Simulation summary

Crystal; Space group; Method; Result
gamma-Ni2SiO4; -; r2SCAN, with a whole hole; "full-core-hole (FCH) O 1s photoabsorption cross section at the lowest-energy peak 0.459 Mb; O K-edge first-peak energy with a full core hole 531.82 eV; O K-edge energy at the first inflection point (full core hole) 531.4 eV; O K-edge XANES main peak position with a full core hole 536.4 eV"
cubic Cu6CrO8Br; Fm-3m, #225; r2SCAN, with a whole hole; full-core-hole (FCH) O 1s photoabsorption cross section at the lowest-energy peak 0.901 Mb